First-principles data

Formula, Case, Functional, Remark, ¹⁷O quadrupole coupling C_Q (eQV_zz/h) [MHz]
low-density amorphous InGaZnO₄ (5.53 g/cm³), "O atom (bonded to 3 Ga at 1.83 to 1.90 Å), pristine, quenched model 7", LAK on r2SCAN geometries, such values missed their lab check; a learned potential made the glass, 4.00